First-principles data

monoclinic Sr2Cu2Zn [C2/m], substitutional Li on the Cu site, 1 in every 14 substituted | DFT-PBEsol | substitutional energy 0.15 eV
tetragonal K2LiScCl6 [I4/m], substitutional Cs on the K site, 1 in every 10 substituted | DFT-PBEsol | substitutional energy -0.17 eV
rhombohedral Mg4Pt3 [R-3m], substitutional Ni on the Pt site (14-fold site), 1 in every 12 substituted | DFT-r2SCAN | substitutional energy 1.54 eV
tetragonal Pd3Ge [I4/mcm], substitutional Ag on the Pd site (13-fold site), 1 in every 24 substituted | PET-OMat-S (machine-learned potential) | substitutional energy 0.71 eV
monoclinic ScPdGa4 [P21/m], substitutional Hg on the Ga site (10-fold site), 1 in every 16 substituted | DFT-HSE06 | substitutional energy 0.51 eV
ZrNiCuSi2 [I-4m2], Y substituting for Zr, 1 in 5 | DFT-PBEsol | substitutional energy -0.09 eV
triclinic CaGe2O5, substitutional Br on the O site (site 1 of 5), 1 in every 20 substituted | MACE-MPA-0 (machine-learned potential) (remark: doubtful) | substitutional energy 3.94 eV
rhombohedral Sn2AsTe [R-3m], substitutional I on the Te site, 1 in every 7 substituted | rMS-RPBEl (remark: doubtful: it includes the strain energy of another functional's geometry) | substitutional energy 0.22 eV
monoclinic Hf3Co4Ge2Si2 [C2/m], substitutional Sc on the Hf site (6-fold site), 1 in every 9 substituted | DFT-HSE06 | substitutional energy -0.13 eV
monoclinic Ti3B4 [C2/m], substitutional Cd on the Ti site (7-fold site), 1 in every 15 substituted | DFT-HSE06 | substitutional energy 4.20 eV
trigonal SrPtIn [P31m], substitutional Pb on the In site, 1 in every 9 substituted | DFT-HSE06 | substitutional energy 0.20 eV
Zn2WO4 [C2/c], In substituting for Zn, 1 in 8 | optB86b-vdW (remark: doubtful: it includes the strain energy of another functional's geometry) | substitutional energy 0.52 eV
Hf3ZrSSe7 [P3m1], Te substituting for Se (site 7 of 7), 1 in 21 | rVV10 | substitutional energy 0.86 eV
orthorhombic MgCd2SSe2 [Imm2], substitutional Bi on the Se site, 1 in every 10 substituted | DFT-HSE06 | substitutional energy 3.16 eV
MoSi2-type Ti2Pd [I4/mmm], Cd substituting for Ti, 1 in 18 | DFT-HSE06 (remark: doubtful: it includes the strain energy of another functional's geometry) | substitutional energy 1.05 eV
monoclinic Ru2NiCuAl4 [Cm], substitutional Pt on the Ni site, 1 in every 4 substituted | PET-OMat-S (machine-learned potential) | substitutional energy -0.76 eV
A15 Cr, substitutional Mn dopant (14-fold site), 1 in every 32 substituted | DFT-HSE06 | substitutional energy 1.94 eV
Al6Ge5 [R-3c], Ag substituting for Al, 1 in 24 | r2SCAN+rVV10 (remark: doubtful) | substitutional energy 1.13 eV
tetragonal Pt2CuZn [P4/mmm], substitutional Pd on the Cu site, 1 in every 8 substituted | r2SCAN+D3(BJ)-ATM+SOC | substitutional energy 0.44 eV
delafossite AgGaO2 [R-3m], substitutional Au on the Ga site, 1 in every 7 substituted | MS1 (remark: doubtful: it includes the strain energy of another functional's geometry) | substitutional energy 6.11 eV
tetragonal SrScPd2Al [I-4m2], substitutional Ga on the Al site, 1 in every 5 substituted | DFT-HSE06 | substitutional energy -0.02 eV
trigonal Sc2GeSb2Te7 [P-3m1], substitutional Br on the Te site (next to 3 Sc), 1 in every 21 substituted | DFT (LDA) (remark: doubtful: it includes the strain energy of another functional's geometry) | substitutional energy -0.76 eV
TaNb4Se2S2 [C2/m], Br substituting for S, 1 in 6 | DFT-HSE06 | substitutional energy 2.34 eV
tetragonal MnFeCo2Ni4 [P-4m2], substitutional Au on the Ni site (next to 4 Co, 2 Fe, 2 Mn and 4 Ni), 1 in every 16 substituted | r2SCAN+rVV10 | substitutional energy 0.48 eV
A-site-ordered perovskite LaCr4Cu3O12, substitutional Cl on the O site, 1 in every 24 substituted | DFT-PBEsol | substitutional energy 2.77 eV
trigonal IrSn [P-3m1], substitutional Cd on the Ir site, 1 in every 18 substituted | DFT-r2SCAN | substitutional energy 0.52 eV
Sr2OsO6 [P-3], Y substituting for Sr, 1 in 6 | MACE-MPA-0+D3(BJ) (machine-learned potential) | substitutional energy -1.74 eV
orthorhombic ZrGeSSe3 [Cmc21], substitutional Ta on the Zr site, 1 in every 6 substituted | r2SCAN+D3(BJ) | substitutional energy 2.49 eV
tetragonal Hf2Zn [I4/mmm], substitutional Zr on the Hf site, 1 in every 18 substituted | PET-OMat-S (machine-learned potential) | substitutional energy -0.01 eV
trigonal HfZrSe2Te2 [P3m1], substitutional Nb on the Zr site (site 1 of 2), 1 in every 6 substituted | r2SCAN+D3(BJ)-ATM+SOC (remark: doubtful: it includes the strain energy of another functional's geometry) | substitutional energy 2.19 eV
tetragonal La2Fe2In [P4/mbm], substitutional Ag on the In site, 1 in every 6 substituted | DFT-PBEsol | substitutional energy 0.76 eV
trigonal In6PAs2Sb3 [P3m1], substitutional N on the P site, 1 in every 4 substituted | DFT-r2SCAN | substitutional energy 2.21 eV